First-principles data

LaScP (space group I4/mmm), $\mathrm{Lu_{Sc}}$ center, 1 in 10
functional: r2SCAN
average DOS within approximately ±0.4 eV of the Fermi level: 1.103 states/eV per atom